Calculations on the (110) surface plane of CsKS (F-43m, no. 216) (t_film = 8.2 Å) with PBE+D3(BJ) yield a valence band maximum below the vacuum level of 3.24 eV.